[r²SCAN, for the best-conducting or the mean polarisation] Al₂CTi₆ (#225) (remark: above a zero of ε1 at 0.15 eV that is too damped to count): energy of the first plasmon for the polarisation of highest conductivity or averaged over polarisations = 16.43 eV